DFT results

At the r2SCAN level, an O atom (bonded to 1 In and 3 Zn; 3.61 Å from the defect) at an O vacancy holding one H (charge -1; as H on metal; the missing O was bonded to 2 Ga and 1 Zn; nearest metals Ga at 1.6 Å, Zn at 1.6 Å, Ga at 1.9 Å, Zn at 3.6 Å and Ga at 3.8 Å) in amorphous InGaZnO4 (remark: such values missed their lab check; a learned potential made the glass; metals trap two of the electrons, and in HSE06 such forms are almost never as stable as charge +1; includes a lasting rearrangement of the glass) shows a ¹⁷O quadrupole coupling constant (C_Q) of 0.83 MHz and an asymmetry ηQ of the quadrupole coupling tensor of 0.19.
At the r2SCAN level, interstitial Hf in diamond cubic Si (Fd-3m) (net spin 2 μB at charge +2 and 3 μB at charge +1) (remark: the spin is unsure) shows a total mass-weighted distortion ΔQ (+2/+1) of 0.92 amu^½ Å and a largest single-atom relaxation between charge states +2 and +1 of 0.06 angstrom.
At the PBE0-D3(BJ)//ωB97X-D3(BJ) level, the gas-phase dissociative electron attachment e⁻ + MoCp2Br → MoCpBr⁻ + Cp (remark: not checked against measurements) shows a 0 K thermochemical threshold energy of 2.76 eV.
At the ωB97M-V//ωB97X-D3(BJ) level, the gas-phase reaction Hf(CH3)2Cp2 + Si(O)(OSiH3)2 → Hf(OSi(CH3)(OSiH3)2)(CH3)Cp2 (second reactant: a molecular model of a silanone, which is an Si=O; surface modeled: silica) (remark: not checked against measurements) shows a molar reaction enthalpy ΔrH at T = 298 K of -396.8 kJ/mol, a ΔG_rxn (100 °C, 1 bar) of -320.1 kJ/mol, a ΔG_rxn (200 °C, 1 bar) of -298.9 kJ/mol, a ΔG_rxn (300 °C, 1 bar) of -277.8 kJ/mol and a ΔG_rxn (400 °C, 1 bar) of -256.7 kJ/mol.